DFT results

the gas-phase dissociative ionization e⁻ + Ir(acac)(CO) → Ir(acac)⁺ + CO + 2 e⁻, acac: acetylacetonato
functional: r2SCAN-D4//ωB97X-D3(BJ)
remark: not checked against measurements
thermochemical reaction threshold ΔE(0 K): 10.29 eV

gas-phase dissociative electron attachment e⁻ + MgH(NHMe) → Mg(NHMe)⁻ + H
functional: PBE0-D3(BJ)//ωB97X-D3(BJ)
remark: not checked against measurements
thermochemical reaction threshold ΔE(0 K): 1.75 eV

gas-phase ion-pair dissociation e⁻ + WH2F3 → WHF3⁺ + H⁻ + e⁻
functional: ωB97M-V//ωB97X-D3(BJ)
remark: not checked against measurements
thermochemical reaction threshold ΔE(0 K): 10.01 eV

the gas-phase dissociative electron attachment e⁻ + SiFClBrI → SiFBrI + Cl⁻
functional: r2SCAN-D4//ωB97X-D3(BJ)
remark: not checked against measurements
thermochemical reaction threshold ΔE(0 K): 0.91 eV

gas-phase dissociative electron attachment e⁻ + W(O)Me → WMe + O⁻
functional: r2SCAN-D4//ωB97X-D3(BJ)
remark: not checked against measurements
thermochemical reaction threshold ΔE(0 K): 5.89 eV

the gas-phase ion-pair formation e⁻ + Ru(CO)(NH3) → Ru(NH3)⁻ (as loosely held pieces) + CO⁺ + e⁻
functional: PBE0-D3(BJ)//ωB97X-D3(BJ)
remark: not checked against measurements
thermochemical reaction threshold ΔE(0 K): 16.29 eV

gas-phase dissociative ionization e⁻ + Si(O)Me2 → SiMe2 + O⁺ + 2 e⁻
functional: ωB97M-V//ωB97X-D3(BJ)
remark: not checked against measurements
thermochemical reaction threshold ΔE(0 K): 20.31 eV

gas-phase dissociative ionization e⁻ + SnMe3(OSiH3) → SnMe2(OSiH3) + CH3⁺ + 2 e⁻
functional: PBE0-D3(BJ)//ωB97X-D3(BJ)
remark: not checked against measurements
thermochemical reaction threshold ΔE(0 K): 12.85 eV

the gas-phase dissociative ionization e⁻ + HfCl4(py) → HfCl4⁺ + pyridine + 2 e⁻, py: pyridine
functional: B2GP-PLYP-D3(BJ)//ωB97X-D3(BJ)
remark: not checked against measurements
thermochemical reaction threshold ΔE(0 K): 12.53 eV

the gas-phase dissociative electron attachment e⁻ + NiFCl → NiF⁻ + Cl
functional: B2GP-PLYP-D3(BJ)//ωB97X-D3(BJ)
remark: not checked against measurements; a ground state's spin is unsure
thermochemical reaction threshold ΔE(0 K): 2.76 eV

dissociative electron capture by gaseous GeHFCl to give GeHF⁻ and atomic chlorine
functional: CCSD(T)//ωB97X-D3(BJ)
remark: not checked against measurements
thermochemical reaction threshold ΔE(0 K): 1.59 eV

dissociative electron attachment to gas-phase SiCl3(NH3) producing SiCl3⁻ and NH3
functional: PBE0-D3(BJ)//ωB97X-D3(BJ)
remark: not checked against measurements
thermochemical reaction threshold ΔE(0 K): -2.44 eV